Ru(0001)-(2×2) with 0.25 ML of O in hcp sites, surface Ru atom (bonded to O and 9 Ru, and to O and Ru of the adsorbate; 1.0 Å below the adsorbate-free surface's top heavy atom; one of 2 alike) beside reacted RuO4 (split into O2Ru (on Ru) and 2 × O (on Ru)), adsorbate coverage of 0.99 per nm² by r2SCAN on r2SCAN+rVV10 geometries (remark: other products may be lower) => ground-state q_Bader(Ru) 0.43 e, Bader charge on Ru in the core-hole state, including the charge of the hole 0.10 e
RhAl (rhodium aluminide) (#221), ruthenium on an aluminum site at an antiphase domain boundary lying on (110), R = 1/2[1-11], after in-plane sliding away from the ideal structure by DFT (r2SCAN) => ruthenium Bader net charge at the nearest site to the fault plane -0.19 e, d_min(Ru–X) at the site nearest the fault plane, X = any neighboring atom 2.535 angstrom, Q_Bader(Ru), far from the fault 0.12 e, dNN(Ru) far from the fault 2.629 angstrom, V_rel (far from the fault) 4.5 Å^3
CoSi2 (cobalt disilicide) (#225), Ru replacing Co by DFT (r2SCAN) => q_Bader(Ru) -1.60 e, atomic magnetic moment of ruthenium 0.0 μB, relaxation volume 7.1 Å^3, shortest Ru-Si interatomic distance 2.41 angstrom
an extra Ru atom in amorphous Si3N4, charge 0, mean over cells by DFT (r2SCAN) (remark: a learned potential made the glass) => Q_Bader(Ru) at the saddle point of the migration path -0.23 e, total magnetisation at the diffusion saddle point 1.5 μB, nearest-neighbor distance of Ru at the transition state of migration 2.00 angstrom, host strain energy at the saddle point of the hop 3.53 eV
RuAl(110) (clean surface), surface Ru atom (bonded to 6 Al and 4 Ru, and to C of the adsorbate; 0.1 Å above the adsorbate-free surface's top heavy atom; Ru-Al 2.53 to 2.67 Å, Ru-Ru 2.93 to 3.08 Å, Ru-adsorbate C 1.87 Å) beside reacted W(CO)6 (split into C4O4W (on Al and Ru) and 2 × CO (on Ru)), adsorbate coverage of 1.00 per nm² by r2SCAN on r2SCAN+rVV10 geometries (remark: other products may be lower) => ground-state q_Bader(Ru) -1.58 e, Bader charge on Ru in the core-hole state, including the charge of the hole -1.52 e
WN (tungsten mononitride) (#221), Ru replacing W by DFT (r2SCAN) => q_Bader(Ru) 0.65 e, atomic magnetic moment of ruthenium 0.0 μB, relaxation volume -2.0 Å^3, shortest Ru-N interatomic distance 2.05 angstrom
bare (110)-oriented tungsten surface, Ru atom (in C8H10O2Ru; bonded to 6 C, and to 2 W of the surface) of reacted tricarbonyl(2,3-dimethylbutadiene)ruthenium (split into C8H10O2Ru (on W) and CO (on W)), adsorbate coverage of 0.88 per nm² by r2SCAN on r2SCAN+rVV10 geometries (remark: other products may be lower) => ground-state q_Bader(Ru) 0.34 e, Bader charge on Ru in the core-hole state, including the charge of the hole -0.02 e, adsorbate's uptake of Bader electrons in response to core ionisation (overstates the charge transfer) 0.99
bare (110)-oriented tantalum surface, Ru atom (in C8H10O2Ru; bonded to 6 C, and to Ta of the surface) of the adsorbed product of the step Ru(dmbd)(CO)3 → Ru(dmbd)(CO)2* + CO* (dmbd = 2,3-dimethylbutadiene), adsorbate coverage of 0.81 per nm² by r2SCAN on r2SCAN+rVV10 geometries (remark: the product may have lower forms) => ground-state q_Bader(Ru) 0.38 e, Bader charge on Ru in the core-hole state, including the charge of the hole 0.06 e, adsorbate's uptake of Bader electrons in response to core ionisation (overstates the charge transfer) 0.97
HfN (hafnium nitride) (#225), Ru diffusion by exchange with a vacancy, substituting for N, as a complex with a vacant N site by DFT (r2SCAN) => Bader charge on Ru at the saddle point -1.65 e, magnetic moment of Ru at the transition state 0.0 μB, relaxation volume at the saddle point 22.0 Å^3, d_min(Ru-N) at the TS 2.05 angstrom, d_min(Ru-Hf) at the TS 2.38 angstrom
one Ru atom on free-standing monolayer 1T-HfS2 with one S vacancy in the upper face, where it lands from above by r2SCAN+rVV10 => net atomic charge of Ru from Bader analysis -0.43 e, Hirshfeld moment on Ru 1.61 μB, net spin moment 2 μB, nearest-neighbor Ru–S distance 2.54 angstrom, nearest-neighbor Ru–Hf distance 2.58 angstrom
α-cristobalite SiO2(101) surface with 4.9 single silanol groups per nm², Ru atom (in C7H9Ru; bonded to 5 C, and to 2 O of the surface) of the adsorbed product of the step O-H* + Ru(EtCp)(dmpd) → O-Ru(EtCp)* + Hdmpd (dmpd = 2,4-dimethylpentadienyl), adsorbate coverage of 0.61 per nm² by r2SCAN on r2SCAN+rVV10 geometries (remark: the product may have lower forms) => ground-state q_Bader(Ru) 0.79 e, Bader charge on Ru in the core-hole state, including the charge of the hole 0.66 e, adsorbate's uptake of Bader electrons in response to core ionisation (overstates the charge transfer) 0.24
TiSi2 (titanium disilicide) (#70), Ru diffusion by exchange with a vacancy, Ti-site substitutional–vacancy pair, vacancy also on the Ti site, a shortest and c longest axis by DFT (r2SCAN) => Bader charge on Ru at the saddle point -0.71 e, magnetic moment of Ru at the transition state 0.0 μB, relaxation volume at the saddle point 0.0 Å^3, d_min(Ru-Si) at the TS 2.51 angstrom, d_min(Ru-Ti) at the TS 3.18 angstrom
NiAl (nickel monoaluminide) (#221), ruthenium on an aluminum site at an antiphase domain boundary lying on (112), 1/2[11-1] translation across the fault plane by DFT (r2SCAN) => ruthenium Bader net charge at the nearest site to the fault plane -1.66 e, d_min(Ru–X) at the site nearest the fault plane, X = any neighboring atom 2.463 angstrom, Q_Bader(Ru), far from the fault -0.86 e, dNN(Ru) far from the fault 2.558 angstrom, V_rel (far from the fault) 1.5 Å^3
one Ru adatom on a free-standing one-layer h-BN sheet with a single B vacancy whose 3 rim atoms are O in place of the host atoms, adsorbed state, relaxed by r2SCAN+rVV10 => net atomic charge of Ru from Bader analysis 0.23 e, Hirshfeld moment on Ru 1.92 μB, net spin moment 2 μB, nearest-neighbor Ru–N distance 2.21 angstrom, nearest-neighbor Ru–B distance 2.22 angstrom
extra Ru atom in fluorosilicate glass (SiOF) with 7% F, q = +3, ensemble mean over amorphous models, lowest-energy site in each by DFT (r2SCAN) (remark: the glass is a bond-switching model) => net atomic charge of Ru from Bader analysis 1.62 e, net spin moment 1.7 μB
Ta2C (P-3m1), Ru on C's site by DFT (r2SCAN) => q_Bader(Ru) -1.56 e, atomic magnetic moment of ruthenium 0.0 μB, relaxation volume 16.3 Å^3, shortest Ru-Ta interatomic distance 2.25 angstrom
an extra Ru atom in amorphous Hf41Si11N48, relaxed from the largest voids, mean over sites by DFT (r2SCAN) (remark: a learned potential made the glass) => Bader partial charge of ruthenium at rest, not at the saddle point -0.99 e, Bader volume of Ru at its equilibrium site 21.5 Å^3, local magnetic moment of Ru in the relaxed position 0.0 μB, nearest-neighbor distance of Ru in the relaxed structure 2.18 angstrom
Cu (Fm-3m), cleavage through a sheet of Ru on Cu sites in the (111) plane, 4.52 Ru per nm² or 1 per 4 primitive cells of the plane, neutral cell, cut between atomic planes 2.06 Å apart, with Ru in the crystal before cleaving by DFT (r2SCAN) => q_Bader(Ru) -0.27 e, shortest Ru-Cu interatomic distance 2.527 angstrom, expansion perpendicular to the sheet 0.07 angstrom
Ru adatom on suspended single-layer 1H-MoS2 with a single Re_Mo substitution, adsorbed state, relaxed by r2SCAN+rVV10 => net atomic charge of Ru from Bader analysis 0.36 e, Hirshfeld moment on Ru 0.69 μB, net spin moment 1 μB, nearest-neighbor Ru–S distance 2.17 angstrom, nearest-neighbor Ru–Mo distance 2.67 angstrom
one Ru atom on free-standing monolayer 1H-WSe2 with one Se vacancy in the upper face, where it lands from below by r2SCAN+rVV10 => net atomic charge of Ru from Bader analysis 0.20 e, Hirshfeld moment on Ru 1.42 μB, net spin moment 2 μB, nearest-neighbor Ru–Se distance 2.35 angstrom, nearest-neighbor Ru–W distance 2.70 angstrom
Ru atom dissolved interstitially in amorphous TiO2, in charge state +4, mean value across supercells by DFT (r2SCAN) (remark: a learned potential made the glass) => Q_Bader(Ru) at the saddle point of the migration path 1.77 e, total magnetisation at the diffusion saddle point 1.3 μB, nearest-neighbor distance of Ru at the transition state of migration 1.84 angstrom, host strain energy at the saddle point of the hop 8.93 eV
ZrC (Fm-3m), Ru migration by the vacancy mechanism, on Zr's site, paired with a vacancy of Zr by DFT (r2SCAN) => Bader charge on Ru at the saddle point 0.35 e, magnetic moment of Ru at the transition state 0.0 μB, relaxation volume at the saddle point 0.5 Å^3, d_min(Ru-C) at the TS 2.02 angstrom
Ru adatom on a free-standing 1T-HfSe2 monolayer containing a single top-layer Se vacancy, as-landed position, atom supplied from below by r2SCAN+rVV10 => net atomic charge of Ru from Bader analysis -0.65 e, Hirshfeld moment on Ru 0.00 μB, net spin moment 0 μB, nearest-neighbor Ru–Se distance 2.44 angstrom, nearest-neighbor Ru–Hf distance 2.59 angstrom
MoP (molybdenum phosphide) (#187), Ru diffusion by exchange with a vacancy, substituting for Mo, as a complex with a vacant Mo site by DFT (r2SCAN) (remark: a structure wasn't relaxed in its final electronic state) => Bader charge of Ru in the lowest-energy configuration 0.08 e, magnetic moment of Ru in the lowest-energy state 0.0 μB, defect relaxation volume in the ground state -4.5 Å^3, shortest Ru–P interatomic distance in the most stable configuration 2.45 angstrom, shortest Ru–Mo interatomic distance in the most stable configuration 3.14 angstrom